First-principles data

NiLaB3O7(110) surface in Cmme, top layer a half layer of BO, then O / r²SCAN+U / position of filled surface states above the valence band edge: 0.60 eV / mean in-plane tensile surface stress: 0.5 N/m